DFT results

We ran r²SCAN on Ti₅TaAl₂C₄ [P3m1] ((0001) biaxial strain, ε = +1.2%) and found that its strain along the (0001) plane normal is -0.614 %.

We ran GGA-PBE on GaAl3Sb4 [R3m] (+1.5% biaxial strain in the (0001) plane) and found that its strain along the (0001) plane normal is -0.722 %.

When rhombohedral Ba₂BiTaO₆ ((0001) biaxial strain, ε = -1%) is calculated with GGA-PBEsol, the strain along the (0001) plane normal is 1.087 %.

We ran GGA-PBEsol on InAl₃N₄ [P3m1] ((0001) biaxial strain, ε = +2%) and found that its strain along the (0001) plane normal is -1.225 %.

We ran rev-vdW-DF2 on WVS₂Se₂ [P3m1] ((0001) biaxial strain, ε = -1.2%) and found that its strain along the (0001) plane normal is 0.541 %.

When NiCu [P6̄m2] ((0001) biaxial strain, ε = -3%) is calculated with GGA-PBEsol (remark: doubtful), the strain along the (0001) plane normal is 1.978 %.

We ran GGA-PBE on In₈N₅P₃ [P3m1] ((0001) biaxial strain, ε = -1.5%) and found that its strain along the (0001) plane normal is 1.111 %.

When SnSi₃C₄ [P3m1] ((0001) biaxial strain, ε = -1.5%) is calculated with GGA-PBEsol, the strain along the (0001) plane normal is 0.396 %.

When In2GaAlO6 [P-6m2] (-0.5% biaxial strain in the (0001) plane) is calculated with GGA-PBEsol, the strain along the (0001) plane normal is 0.453 %.

When MgCdGeSiO₆ [R3] ((0001) biaxial strain, ε = +3%) is calculated with r²SCAN, the strain along the (0001) plane normal is -1.878 %.

We ran GGA-PBE on 4H-SrMnO₃ ((0001) biaxial strain, ε = -3%) (remark: not the ground state) and found that its strain along the (0001) plane normal is 1.564 %.

When MgZnSe₂ [P3m1] ((0001) biaxial strain, ε = +1.6%) is calculated with GGA-PBEsol, the strain along the (0001) plane normal is -1.251 %.

We ran GGA-PBEsol on Bi₃Sb₅ [R3m] ((0001) biaxial strain, ε = -0.75%) and found that its strain along the (0001) plane normal is 0.826 %.

We ran PBE+D3(BJ) on NbMoSe₃S [P3m1] ((0001) biaxial strain, ε = +3%) and found that its strain along the (0001) plane normal is -1.204 %.

We ran GGA-PBEsol on WMoN₂ [P6̄m2] ((0001) biaxial strain, ε = -1.2%) and found that its strain along the (0001) plane normal is 0.941 %.

When CaCu5-type LaCo₅ ((0001) biaxial strain, ε = +1%) is calculated with GGA-PBEsol, the strain along the (0001) plane normal is -0.994 %.